Simulation summary

Q: What does DD-RSH-CAM+SOC give for tetragonal HfGeO4 (hafnium germanate) (space group #88) (+2.4% biaxial strain in (001), no Poisson relaxation)?
A: The theoretical smallest valence-to-conduction band gap at the same k-point is 7.152 eV.

Q: What does HISS give for tetragonal LaAg2GeSi (space group #107) (+2.4% biaxial strain in (001), no Poisson relaxation)?
A: The theoretical Eg is 0.00 eV.

Q: What does r2SCAN give for Pb2HgSn3Se6 (space group C2/m) (remark: without LO-TO splitting)?
A: The top zone-centre optical mode is 186 1/cm.

Q: What does r2SCAN+rVV10 give for tetragonal MnZnSe2 (space group #115) (remark: not the ground state)?
A: The incompressibility is 26 GPa.
Experiment gives Zn0.5Mn0.5Se (alloy) a bulk modulus of 55 GPa (ultrasonic).